Calculated properties

Compound, Space group, System, Method, Remark, Result
an N vacancy with added 2 H near the interface of Si3N4 on the polar faces of GaN, -, "1.5 Å into the amorphous Si3N4 from interface 1, the Ga face, (0001), of GaN against Si3N4", r2SCAN meta-GGA, one site in one model; a metastable level in HSE06; the passivant doesn't stay bonded at the defect; the defect moves or rebonds away from this site; the same calculation in HSE06 missed its lab check, transition level above valence band of GaN (+3/+2) 1.20 eV
gaseous AsH2, -, name: arsenic dihydride, binary-encounter-Bethe (BEB) theory on Hartree-Fock orbitals with an ωB97M-V threshold, this method missed its lab check, peak total electron-impact ionization cross section 5.07 Å²
alpha-quartz SiO2, P3221, "As on Si's site next to a vacancy of Si, in its lowest form at each charge", r2SCAN meta-GGA, depends on the cell's size; not checked against measurements, relaxation volume (charge 0) -3.8 Å³
beta-Si3N4, P63/m, "Hf on Si's site next to Si on N's site, charge 0, spin 1/2, on the N site with 3 Si at a mean 1.74 Å, about C1 symmetry, nucleus: N with 4 Si at 1.80 to 2.03 Å, 2.03 Å from the atom with the most spin", r2SCAN on HSE06 geometries, -, quadrupole coupling eQVzz/h of ¹⁴N -1.23 MHz; net spin on the atom (in its Voronoi cell) 0.040 electrons
a-Ga-Zn-O (cation ratio Ga:Zn = 1:2), -, "O atom (bonded to 1 Ga and 2 Zn; 3.59 Å from the defect) at an O vacancy holding one H (charge -1; as H on metal; the missing O was bonded to 1 Ga and 3 Zn; nearest metals Zn at 1.8 Å, Zn at 1.9 Å, Zn at 1.9 Å, Ga at 2.3 Å and Zn at 3.2 Å)", HSE06 on r2SCAN geometries, "such values missed their lab check; a learned potential made the glass; metals trap two of the electrons, and in HSE06 such forms are almost never as stable as charge +1; the sign means little, as η is near 1", quadrupole coupling C_Q of ¹⁷O 3.87 MHz
molybdenum, Im-3m, "interstitial O-O pair, supercell of 108 sites, pair distance 2.53 Å, 1 shared host neighbour, each O with 5 neighbouring Mo", r2SCAN meta-GGA, -, change in the relaxation volume on pairing -0.1 Å³; largest displacement of a host atom 0.42 Å; Bader charge of O (the lower of its 2 distinct values) -1.25 e; Bader charge of O (the higher of its 2 distinct values) -1.24 e; shortest O-Mo distance (the lower of its 2 distinct values) 1.94 Å; shortest O-Mo distance (the higher of its 2 distinct values) 1.97 Å
gallium mononitride, P63mc, "Y replacing Ga at a mixed edge–screw threading dislocation with an a+c Burgers vector, slip vector 1/3⟨11-23⟩, slip plane (1-100), line sense [0001], minimum-energy core found, single defect in a cell 10.4 Å long along the line", r2SCAN meta-GGA, -, "distance from Y to its nearest atom (at the core, charge 0) 2.28 Å; Löwdin charge of Y (at the core, charge 0) 1.18 e; distance of its best site from the core's centre (charge 0) 3.0 Å; excess Voronoi volume of its best site in the clean core (charge 0) 9.9 %"
bare Pd(111), -, "reaction WF6 → WF5* + F* (dissociative adsorption), 1.05 nm² cell", transition-state theory on r2SCAN+rVV10, this method missed its lab check on barriers; r2SCAN+rVV10's magnetism here may be an artefact, "log10 of the rate of crossing the barrier in s⁻¹ (from the gas at 1 Torr, per free site, 100 °C) -4.7; log10 of the rate of crossing the barrier in s⁻¹ (from the gas at 1 Torr, per free site, 200 °C) -3.4; log10 of the rate of crossing the barrier in s⁻¹ (from the gas at 1 Torr, per free site, 300 °C) -2.5; log10 of the rate of crossing the barrier in s⁻¹ (from the gas at 1 Torr, per free site, 400 °C) -1.9; log10 of the rate constant of crossing the barrier in s⁻¹ (from the adsorbed state, 100 °C) -1.4; log10 of the rate constant of crossing the barrier in s⁻¹ (from the adsorbed state, 200 °C) 1.4"
amorphous In-Ga oxide (In:Ga = 1:2), -, "Ga atom (bonded to 4 O; 3.93 Å from the defect) at an O vacancy holding one H (charge -1; as H on metal; the missing O was bonded to 1 In and 2 Ga; nearest metals Ga at 1.5 Å, In at 1.6 Å, Ga at 2.3 Å, Ga at 3.3 Å and In at 3.4 Å)", r2SCAN meta-GGA, "such values missed their lab check; a learned potential made the glass; metals trap two of the electrons, and in HSE06 such forms are almost never as stable as charge +1", quadrupole coupling C_Q of ⁷¹Ga -14.2 MHz; field-gradient asymmetry η 0.23
N on O's site near the interface of SiO2 on the polar faces of GaN, -, "2.0 Å into the amorphous SiO2 from interface 2, the N face, (000-1), of GaN against SiO2, at a site bonded to 1 Ga + 1 Si", TASK, one site in one model; shallow levels aren't counted, stable charge with the Fermi level at the VBM of GaN 2 e; stable charge with the Fermi level at the CBM of GaN -1 e
Al3Ir, P63/mmc, "free-standing 0.64 nm thick (11-20) film, 3 atomic layers", PBEsol on rescaled r2SCAN geometries, not checked against measurements, excess energy over the bulk crystal (0 K) 0.444 eV/atom; excess energy per nominal surface area (0 K) 1.49 J/m²
first-order saddle point on the gas-phase protolysis pathway from RuF5 + HI to RuF4I + HF, -, quartet path, ωB97X-D3(BJ), -, H-F distance (forming bond) 1.40 Å; H-F Mayer bond order (forming bond) 0.21